First-principles data

Task: estimate the DFT (r2SCAN) result for self-trapped holes (a peroxide at charge +2) in amorphous InGaZnO4 of low density (5.53 g/cm³) (charge +2, as a peroxide ion, with O bonded to Ga at 1.88 Å, and O bonded to Ga at 1.98 Å, Zn at 2.12 Å, Zn at 2.28 Å) (remark: a learned potential made the glass).
Answer: d_O–O 1.491 angstrom, highest harmonic wavenumber of the defect with the host atoms frozen 864 cm⁻¹ and mean QTAIM charge of those O atoms -0.70 e

Q: What does DFT (r2SCAN) give for a peroxide defect formed by hole self-trapping (charge state +2) in amorphous In-Ga-Zn-O (In:Ga:Zn = 2:1:1) (charge +2, as a peroxide ion, with O bonded to Ga at 1.98 Å, In at 2.23 Å, and O bonded to Zn at 2.10 Å, In at 2.14 Å) (remark: a learned potential made the glass)?
A: The d_O–O is 1.479 angstrom, the highest harmonic wavenumber of the defect with the host atoms frozen is 874 cm⁻¹ and the mean QTAIM charge of those O atoms is -0.70 e.

Q: What does DFT (r2SCAN) give for oxygen interstitial (O_i) in amorphous In-Ga oxide with In:Ga = 1:5 (charge 0, as a peroxide ion, with O bonded to Ga at 1.97 Å, Ga at 2.01 Å, and O bonded to Ga at 1.95 Å, In at 2.23 Å) (remark: a learned potential made the glass)?
A: The d_O–O is 1.476 angstrom, the highest harmonic wavenumber of the defect with the host atoms frozen is 898 cm⁻¹ and the mean QTAIM charge of those O atoms is -0.72 e.

Task: estimate the DFT (r2SCAN) result for oxygen interstitial defect in amorphous In-Ga-Zn oxide of metal composition In:Ga:Zn = 2:3:1 (charge 0, as a peroxide ion, with O bonded to In at 2.16 Å, In at 2.26 Å, and O bonded to In at 2.16 Å, In at 2.24 Å) (remark: a learned potential made the glass).
Answer: d_O–O 1.494 angstrom, highest harmonic wavenumber of the defect with the host atoms frozen 874 cm⁻¹ and mean QTAIM charge of those O atoms -0.72 e

Task: estimate the DFT (r2SCAN) result for amorphous Ga-Zn-O (Ga:Zn = 1:5) containing one interstitial O$_2$ molecule (charge -2, as a peroxide ion, with O bonded to Zn at 2.09 Å, Zn at 2.10 Å, and O bonded to Zn at 1.97 Å, Zn at 2.01 Å, Zn at 2.08 Å) (remark: a learned potential made the glass).
Answer: d_O–O 1.482 angstrom, highest harmonic wavenumber of the defect with the host atoms frozen 862 cm⁻¹ and mean QTAIM charge of those O atoms -0.72 e

Q: What does DFT (r2SCAN) give for a peroxide defect formed by hole self-trapping (charge state +2) in amorphous In-Ga-Zn-O (In:Ga:Zn = 2:1:2) (charge +2, as a peroxide ion, with O bonded to Zn at 1.95 Å, Zn at 1.98 Å, In at 2.42 Å, and O bonded to In at 2.19 Å, In at 2.21 Å, Zn at 2.50 Å) (remark: a learned potential made the glass; the holes would rather be in the valence band)?
A: The d_O–O is 1.520 angstrom, the highest harmonic wavenumber of the defect with the host atoms frozen is 834 cm⁻¹ and the mean QTAIM charge of those O atoms is -0.72 e.

Task: estimate the DFT (r2SCAN) result for amorphous In-Zn-O (In:Zn = 2:1) containing one interstitial O$_2$ molecule (charge 0, as a triplet O2 molecule, with O bonded to no metal, and O bonded to In at 2.56 Å) (remark: a learned potential made the glass).
Answer: d_O–O 1.219 angstrom, highest harmonic wavenumber of the defect with the host atoms frozen 1450 cm⁻¹ and mean QTAIM charge of those O atoms -0.12 e

Task: estimate the DFT (r2SCAN) result for an interstitial O$_2$ molecule in amorphous In-Ga-Zn oxide (In:Ga:Zn = 3:2:1) (charge -2, as a peroxide ion, with O bonded to Ga at 1.93 Å, In at 2.23 Å, and O bonded to In at 2.13 Å, In at 2.25 Å) (remark: a learned potential made the glass).
Answer: d_O–O 1.458 angstrom, highest harmonic wavenumber of the defect with the host atoms frozen 906 cm⁻¹ and mean QTAIM charge of those O atoms -0.69 e

Task: estimate the DFT (r2SCAN) result for an interstitial O$_2$ molecule in amorphous In-Ga-Zn oxide (In:Ga:Zn = 4:2:3) (charge 0, as a triplet O2 molecule, with O bonded to Zn at 2.35 Å, and O bonded to Zn at 2.41 Å) (remark: a learned potential made the glass).
Answer: d_O–O 1.216 angstrom, highest harmonic wavenumber of the defect with the host atoms frozen 1478 cm⁻¹ and mean QTAIM charge of those O atoms -0.10 e

Q: What does DFT (r2SCAN) give for interstitial O in amorphous In-Ga oxide (In:Ga = 1:2) (charge 0, as a peroxide ion, with O bonded to Ga at 1.95 Å, In at 2.31 Å, In at 2.54 Å, and O bonded to In at 2.19 Å, In at 2.22 Å, In at 2.49 Å) (remark: a learned potential made the glass)?
A: The d_O–O is 1.467 angstrom, the highest harmonic wavenumber of the defect with the host atoms frozen is 931 cm⁻¹ and the mean QTAIM charge of those O atoms is -0.72 e.

Task: estimate the DFT (r2SCAN) result for an interstitial O$_2$ molecule in amorphous In-Ga-Zn oxide (In:Ga:Zn = 2:1:3) (charge -1, as a superoxide ion, with O bonded to Zn at 2.14 Å, Zn at 2.15 Å, and O bonded to Zn at 2.05 Å, Zn at 2.12 Å) (remark: a learned potential made the glass).
Answer: d_O–O 1.325 angstrom, highest harmonic wavenumber of the defect with the host atoms frozen 1164 cm⁻¹ and mean QTAIM charge of those O atoms -0.41 e

Q: What does DFT (r2SCAN) give for an interstitial O$_2$ molecule in amorphous In-Ga-Zn oxide (In:Ga:Zn = 1:4:1) (charge -2, as a peroxide ion, with O bonded to Ga at 2.07 Å, In at 2.26 Å, and O bonded to Zn at 2.04 Å, Ga at 2.04 Å) (remark: a learned potential made the glass)?
A: The d_O–O is 1.490 angstrom, the highest harmonic wavenumber of the defect with the host atoms frozen is 849 cm⁻¹ and the mean QTAIM charge of those O atoms is -0.71 e.

Task: estimate the DFT (r2SCAN) result for an interstitial O$_2$ molecule in amorphous In-Ga-Zn oxide (In:Ga:Zn = 5:1:3) (in charge state 0, as molecular O$_2$ with triplet spin and no metal–oxygen bonds) (remark: a learned potential made the glass).
Answer: d_O–O 1.212 angstrom, highest harmonic wavenumber of the defect with the host atoms frozen 1521 cm⁻¹ and mean QTAIM charge of those O atoms -0.07 e

Q: What does DFT (r2SCAN) give for amorphous In-Ga-O (In:Ga = 3:1) containing one interstitial O$_2$ molecule (in charge state 0, as molecular O$_2$ with triplet spin and no metal–oxygen bonds) (remark: a learned potential made the glass)?
A: The d_O–O is 1.210 angstrom, the highest harmonic wavenumber of the defect with the host atoms frozen is 1532 cm⁻¹ and the mean QTAIM charge of those O atoms is -0.07 e.

Q: What does DFT (r2SCAN) give for a single O$_2$ molecule in an interstitial position in amorphous Ga$_2$O$_3$ (charge -2, as a peroxide ion, with O bonded to Ga at 1.92 Å, Ga at 2.20 Å, and O bonded to Ga at 1.91 Å, Ga at 2.13 Å) (remark: a learned potential made the glass)?
A: The d_O–O is 1.477 angstrom, the highest harmonic wavenumber of the defect with the host atoms frozen is 875 cm⁻¹ and the mean QTAIM charge of those O atoms is -0.70 e.

Q: What does DFT (r2SCAN) give for oxygen interstitial (O_i) in amorphous Ga-Zn oxide with Ga:Zn = 1:1 (charge 0, as a peroxide ion, with O bonded to Ga at 1.91 Å, Zn at 2.00 Å, and O bonded to Ga at 1.89 Å, Zn at 2.32 Å) (remark: a learned potential made the glass)?
A: The d_O–O is 1.481 angstrom, the highest harmonic wavenumber of the defect with the host atoms frozen is 887 cm⁻¹ and the mean QTAIM charge of those O atoms is -0.71 e.

Task: estimate the DFT (r2SCAN) result for a peroxide O-O dimer (self-trapped holes, defect charge +2) in amorphous In-Zn-O (5:1 In:Zn) (charge +2, as a peroxide ion, with O bonded to Zn at 2.12 Å, In at 2.29 Å, and O bonded to Zn at 2.06 Å, In at 2.17 Å, Zn at 2.49 Å) (remark: a learned potential made the glass; the holes would rather be in the valence band).
Answer: d_O–O 1.515 angstrom, highest harmonic wavenumber of the defect with the host atoms frozen 790 cm⁻¹ and mean QTAIM charge of those O atoms -0.72 e

Task: estimate the DFT (r2SCAN) result for an interstitial O$_2$ molecule in amorphous In-Ga-Zn oxide (In:Ga:Zn = 1:3:2) (in charge state 0, as molecular O$_2$ with triplet spin and no metal–oxygen bonds) (remark: a learned potential made the glass).
Answer: d_O–O 1.208 angstrom, highest harmonic wavenumber of the defect with the host atoms frozen 1560 cm⁻¹ and mean QTAIM charge of those O atoms -0.05 e

Task: estimate the DFT (r2SCAN) result for amorphous In-Zn-O (In:Zn = 1:2) containing one interstitial O$_2$ molecule (charge -2, as a peroxide ion, with O bonded to Zn at 1.99 Å, In at 2.28 Å, and O bonded to Zn at 2.04 Å, Zn at 2.18 Å, Zn at 2.20 Å) (remark: a learned potential made the glass).
Answer: d_O–O 1.472 angstrom, highest harmonic wavenumber of the defect with the host atoms frozen 900 cm⁻¹ and mean QTAIM charge of those O atoms -0.71 e

Q: What does DFT (r2SCAN) give for an interstitial O$_2$ molecule in amorphous In-Ga-Zn oxide (In:Ga:Zn = 1:3:6) (charge 0, as a triplet O2 molecule, with O bonded to no metal, and O bonded to Zn at 2.43 Å) (remark: a learned potential made the glass)?
A: The d_O–O is 1.215 angstrom, the highest harmonic wavenumber of the defect with the host atoms frozen is 1501 cm⁻¹ and the mean QTAIM charge of those O atoms is -0.07 e.

Q: What does DFT (r2SCAN) give for an interstitial O2 molecule in amorphous Ga-Zn oxide (Ga:Zn = 5:1) (charge -1, as a superoxide ion, with O bonded to no metal, and O bonded to Ga at 2.14 Å, Ga at 2.33 Å) (remark: a learned potential made the glass)?
A: The d_O–O is 1.324 angstrom, the highest harmonic wavenumber of the defect with the host atoms frozen is 1162 cm⁻¹ and the mean QTAIM charge of those O atoms is -0.41 e.

Task: estimate the DFT (r2SCAN) result for amorphous In-Zn-O (In:Zn = 1:5) containing one interstitial O$_2$ molecule (charge -1, as a superoxide ion, with O bonded to Zn at 2.04 Å, Zn at 2.27 Å, and O bonded to Zn at 2.16 Å, Zn at 2.42 Å) (remark: a learned potential made the glass).
Answer: d_O–O 1.330 angstrom, highest harmonic wavenumber of the defect with the host atoms frozen 1138 cm⁻¹ and mean QTAIM charge of those O atoms -0.42 e

Task: estimate the DFT (r2SCAN) result for amorphous In-Ga-O (In:Ga = 2:1) containing one interstitial O$_2$ molecule (charge 0, as a triplet O2 molecule, with O bonded to In at 2.40 Å, and O bonded to In at 2.63 Å) (remark: a learned potential made the glass).
Answer: d_O–O 1.227 angstrom, highest harmonic wavenumber of the defect with the host atoms frozen 1398 cm⁻¹ and mean QTAIM charge of those O atoms -0.12 e

Q: What does DFT (r2SCAN) give for a single O$_2$ molecule in an interstitial position in amorphous In$_2$O$_3$ (charge 0, as a triplet O2 molecule, with O bonded to no metal, and O bonded to In at 2.54 Å) (remark: a learned potential made the glass)?
A: The d_O–O is 1.216 angstrom, the highest harmonic wavenumber of the defect with the host atoms frozen is 1484 cm⁻¹ and the mean QTAIM charge of those O atoms is -0.09 e.

Q: What does DFT (r2SCAN) give for a peroxide defect formed by hole self-trapping (charge state +2) in amorphous In-Ga-Zn-O (In:Ga:Zn = 10:1:1) (charge +2, as a peroxide ion, with O bonded to Ga at 2.02 Å, In at 2.16 Å, and O bonded to In at 2.15 Å, In at 2.28 Å) (remark: a learned potential made the glass)?
A: The d_O–O is 1.475 angstrom, the highest harmonic wavenumber of the defect with the host atoms frozen is 887 cm⁻¹ and the mean QTAIM charge of those O atoms is -0.71 e.

Task: estimate the DFT (r2SCAN) result for a peroxide defect formed by hole self-trapping (charge state +2) in amorphous In-Ga-Zn-O (In:Ga:Zn = 1:1:2) (charge +2, as a peroxide ion, with O bonded to Zn at 2.13 Å, Zn at 2.19 Å, In at 2.39 Å, and O bonded to Ga at 1.96 Å, In at 2.21 Å, Zn at 2.31 Å) (remark: a learned potential made the glass; the holes would rather be in the valence band).
Answer: d_O–O 1.528 angstrom, highest harmonic wavenumber of the defect with the host atoms frozen 783 cm⁻¹ and mean QTAIM charge of those O atoms -0.73 e

Task: estimate the DFT (r2SCAN) result for amorphous Ga-Zn-O (Ga:Zn = 1:2) containing one interstitial O$_2$ molecule (charge -1, as a superoxide ion, with O bonded to Zn at 2.05 Å, Zn at 2.14 Å, and O bonded to Ga at 2.23 Å, Zn at 2.28 Å) (remark: a learned potential made the glass).
Answer: d_O–O 1.326 angstrom, highest harmonic wavenumber of the defect with the host atoms frozen 1144 cm⁻¹ and mean QTAIM charge of those O atoms -0.43 e